Calculated properties

crystal, space group, theory, remark, result, experimental value
"Si: silicon with 2 Cu and 1 Si added, structure 7d8fbf", -, PBEsol, -, energy relative to the initial configuration 0.00 eV, -
VBO4, I-4, r2SCAN+rVV10, -, ρ 2.63 g/cm3; formation energy ΔEcp relative to the most competing phases 35 meV atom⁻¹; cohesive energy of the solid 6.27 eV/atom, -
monoclinic In2O5C, Cm, r²SCAN, -, E_f -1.54 eV/atom, -
triclinic Ag2Ni3Ge(001) surface, P-1, RPBE, -, energy of oxygen adsorption with the revised Perdew–Burke–Ernzerhof (RPBE) functional 0.73 eV; E_ads of OOH (RPBE) 3.56 eV; E_ads(O) − E_ads(OOH) (RPBE) -2.83 eV, -
tetragonal Cu2SrSi2(103) surface, I4/mmm, r²SCAN, -, E_vac − EF 3.50 eV, -
"HfO2: monoclinic HfO2 with 1 O and 1 H added, in charge state +1, structure 4c4e33", -, PBEsol, -, energy relative to the initial configuration -0.14 eV, -
orthorhombic Pd5Mg3, Pbam, r²SCAN, -, E_f -0.63 eV/atom, -
tetragonal Ir2Re(103) surface, I4/mmm, PBE, -, E_surf 2.57 J m-2, -
monoclinic Ir2SmCa2, C2/m, r²SCAN, 4f levels left out, theoretical bandgap 0.00 eV, -
rhombohedral Bi3Ni11As10(0001) surface, R-3m, r²SCAN, -, r²SCAN ΔE_ads(H) 0.30 eV, -
tetragonal GaMg2, I4/mcm, r²SCAN, -, E_f -0.12 eV/atom, "GaMg2 (P-62c): formation enthalpy -27.2 kJ/mol (derived from measured fusion and liquid mixing enthalpies, fusion and mixing calorimetry)"
hexagonal SnRhDy, P-62m, r²SCAN, 4f levels left out, theoretical bandgap 0.00 eV, -
tetragonal BiLa3O4I4, P4mm, r²SCAN, -, E_f -2.57 eV/atom, -
orthorhombic NiSrSi, Pnma, r²SCAN, -, volume per atom 22.0 Å3/atom, -
beta-molybdenum diboride(10-14) surface, R-3m, r2SCAN+rVV10, -, E_surf 2.73 J m-2, -
hexagonal Zr2N2Se, P63/mmc, r2SCAN+rVV10, -, volume per atom 15.2 Å3/atom, -